First-principles data

When tetragonal (P42/nmc) HfO2 with Y on 3.12% of the cation sites and Ta on 3.12% of the cation sites (stress-free, one quasi-random Hf30YTaO64 cell) is calculated with r²SCAN+rVV10, the mean Bader net atomic charge on yttrium is 2.26 e, the mean Bader net atomic charge on hafnium is 2.74 e, the mean Bader net atomic charge on tantalum is 3.01 e and the mean Bader net atomic charge on oxygen is -1.37 e.

When polar orthorhombic (Pca21) Hf0.5Zr0.5O2 with Y on 6.25% of the cation sites, compensating vacancies on 1.56% of the O sites and uncompensated vacancies on 1.56% of the O sites (stress-free, one quasi-random Hf15Zr15Y2O62 cell) is calculated with r²SCAN+rVV10, the mean Bader net atomic charge on yttrium is 2.24 e, the mean Bader net atomic charge on hafnium is 2.72 e, the mean Bader net atomic charge on zirconium is 2.61 e and the mean Bader net atomic charge on oxygen is -1.36 e.

When vacancy-compensated antipolar Pbca-Hf$_{0.5}$Zr$_{0.5}$O$_2$ (6.25 cation% Y, 6.25 cation% Ga, 3.12% of O sites vacant) (zero stress, one Hf$_{14}$Zr$_{14}$Y$_2$Ga$_2$O$_{62}$ special quasirandom structure (SQS)) is calculated with r²SCAN+rVV10, the mean Bader net atomic charge on yttrium is 2.25 e, the mean Bader net atomic charge on hafnium is 2.72 e, the mean Bader net atomic charge on zirconium is 2.68 e, the mean Bader net atomic charge on gallium is 2.00 e and the mean Bader net atomic charge on oxygen is -1.36 e.

We ran r²SCAN+rVV10 on charge-compensated Y/Sc co-doped polar orthorhombic Hf$_{0.5}$Zr$_{0.5}$O$_2$ (Pca2_1) with Y on 6.25% and Sc on 6.25% of cation sites and vacancies on 3.12% of O sites (zero stress, one Hf$_{14}$Zr$_{14}$Y$_2$Sc$_2$O$_{62}$ special quasirandom structure (SQS)) (remark: the polar phase is strongly distorted) and found that its mean Bader net atomic charge on yttrium is 2.26 e, its mean Bader net atomic charge on hafnium is 2.73 e, its mean Bader net atomic charge on zirconium is 2.69 e, its mean Bader net atomic charge on scandium is 2.11 e and its mean Bader net atomic charge on oxygen is -1.36 e.

When tetragonal HfO$_2$:Y,Ta (P42/nmc, 6.25% Y and 6.25% Ta relative to all cations) (zero stress, one Hf$_{28}$Y$_2$Ta$_2$O$_{64}$ special quasirandom structure (SQS)) is calculated with r²SCAN+rVV10 (remark: the tetragonal cell is distorted, and is tetragonal only on average), the mean Bader net atomic charge on yttrium is 2.26 e, the mean Bader net atomic charge on hafnium is 2.74 e, the mean Bader net atomic charge on tantalum is 3.02 e and the mean Bader net atomic charge on oxygen is -1.36 e.

We ran r²SCAN+rVV10 on Pca21 Y:HfO$_2$ (12.5% Y on the cation sublattice, 3.12% compensating V_O on the O sublattice, dopants filling adjacent (001) cation planes in sequence) (no applied stress or strain, modeled with a Hf$_{28}$Y$_4$O$_{62}$ cell) (remark: a more distorted form of the stress-free polar phase is lower) and found that its mean Bader net atomic charge on yttrium is 2.24 e, its mean Bader net atomic charge on hafnium is 2.72 e and its mean Bader net atomic charge on oxygen is -1.37 e.

We ran r²SCAN+rVV10 on polar o-ZrO$_2$ co-doped on the cation sublattice with Y (12.5%) and W (6.25%) (zero stress, one Zr$_{26}$Y$_4$W$_2$O$_{64}$ special quasirandom structure (SQS)) and found that its mean Bader net atomic charge on yttrium is 2.25 e, its mean Bader net atomic charge on zirconium is 2.69 e, its mean Bader net atomic charge on tungsten is 3.12 e and its mean Bader net atomic charge on oxygen is -1.33 e.

When Y-substituted polar orthorhombic Hf$_{0.5}$Zr$_{0.5}$O$_2$ with Y on 12.5% of cation sites and 3.12% of the O sites vacant to compensate it ((111) layer biaxially strained by +2%, one Hf$_{14}$Zr$_{14}$Y$_4$O$_{62}$ quasirandom cell, no configurational averaging) is calculated with r²SCAN+rVV10 (remark: the polar phase is strongly distorted), the mean Bader net atomic charge on yttrium is 2.25 e, the mean Bader net atomic charge on hafnium is 2.72 e, the mean Bader net atomic charge on zirconium is 2.68 e and the mean Bader net atomic charge on oxygen is -1.37 e.

When P21/c Hf$_{0.5}$Zr$_{0.5}$O$_2$ co-doped with 3.12% Y and 3.12% Ga on the cation sublattice, charge-compensated by vacancies on 1.56% of O sites (zero stress, one Hf$_{15}$Zr$_{15}$YGaO$_{63}$ special quasirandom structure (SQS)) is calculated with r²SCAN+rVV10, the mean Bader net atomic charge on yttrium is 2.24 e, the mean Bader net atomic charge on hafnium is 2.72 e, the mean Bader net atomic charge on zirconium is 2.68 e, the mean Bader net atomic charge on gallium is 1.99 e and the mean Bader net atomic charge on oxygen is -1.35 e.

When tetragonal (P42/nmc) HfO2 with Y on 6.25% of the cation sites and compensating vacancies on 1.56% of the O sites (clamped to the polar phase's (001) plane at +3% biaxial strain, in its own lowest orientation, one quasi-random Hf30Y2O63 cell) is calculated with r²SCAN+rVV10 (remark: the tetragonal cell is distorted, and is tetragonal only on average), the mean Bader net atomic charge on yttrium is 2.27 e, the mean Bader net atomic charge on hafnium is 2.72 e and the mean Bader net atomic charge on oxygen is -1.37 e.

We ran r²SCAN+rVV10 on Y-substituted polar orthorhombic ZrO$_2$ with Y on 6.25% of cation sites and 1.56% of the O sites vacant to compensate it (film constrained in plane to the (001) net of the polar phase, biaxially strained by -3%, own lowest-energy orientation, alloy modeled by one Zr$_{30}$Y$_2$O$_{63}$ SQS) and found that its mean Bader net atomic charge on yttrium is 2.23 e, its mean Bader net atomic charge on zirconium is 2.68 e and its mean Bader net atomic charge on oxygen is -1.35 e.

We ran r²SCAN+rVV10 on monoclinic (P21/c) HfO2 with Y on 6.25% of the cation sites and F on 3.12% of the anion sites (stress-free, one quasi-random Hf30Y2O62F2 cell) and found that its mean Bader net atomic charge on yttrium is 2.25 e, its mean Bader net atomic charge on hafnium is 2.72 e, its mean Bader net atomic charge on oxygen is -1.36 e and its mean Bader net atomic charge on fluorine is -0.81 e.

When the non-polar Pbcn phase of HfO$_2$ with 12.5% of the cations replaced by Y and 12.5% by Nb (zero stress, one Hf$_{24}$Y$_4$Nb$_4$O$_{64}$ special quasirandom structure (SQS)) is calculated with r²SCAN+rVV10, the mean Bader net atomic charge on yttrium is 2.26 e, the mean Bader net atomic charge on hafnium is 2.73 e, the mean Bader net atomic charge on niobium is 2.90 e and the mean Bader net atomic charge on oxygen is -1.35 e.

When monoclinic (P21/c) ZrO2 with Y on 12.5% of the cation sites and compensating vacancies on 3.12% of the O sites, with the dopants filling adjacent cation planes in turn, normal to the polar phase's b axis (stress-free, Zr28Y4O62 cell) is calculated with r²SCAN+rVV10, the mean Bader net atomic charge on yttrium is 2.22 e, the mean Bader net atomic charge on zirconium is 2.67 e and the mean Bader net atomic charge on oxygen is -1.35 e.

We ran r²SCAN+rVV10 on Y:Hf$_{0.5}$Zr$_{0.5}$O$_2$, tetragonal P42/nmc, 6.25% cation-site substitution with 1.56% compensating and 3.12% additional uncompensated O-site vacancies (zero stress, one Hf$_{15}$Zr$_{15}$Y$_2$O$_{61}$ special quasirandom structure (SQS)) and found that its mean Bader net atomic charge on yttrium is 2.26 e, its mean Bader net atomic charge on hafnium is 2.66 e, its mean Bader net atomic charge on zirconium is 2.61 e and its mean Bader net atomic charge on oxygen is -1.37 e.

We ran r²SCAN+rVV10 on polar orthorhombic (Pca21) Hf0.5Zr0.5O2 with Y on 6.25% of the cation sites and compensating vacancies on 1.56% of the O sites (clamped to the polar phase's (001) plane at -2% biaxial strain, in its own lowest orientation, one quasi-random Hf15Zr15Y2O63 cell) and found that its mean Bader net atomic charge on yttrium is 2.24 e, its mean Bader net atomic charge on hafnium is 2.73 e, its mean Bader net atomic charge on zirconium is 2.68 e and its mean Bader net atomic charge on oxygen is -1.36 e.